DFT results

Within r2SCAN, orthorhombic HgNi2Gd in Pmma is found to have a states at the Fermi level per eV per atom of its element (Gd 5d) of 0.63, a states at the Fermi level per eV per atom of its element (Gd 4f) of 0.037, a states at the Fermi level per eV per atom of its element (Ni 3d) of 0.63 and a states at the Fermi level per eV per atom of its element (Hg 5d) of 0.027.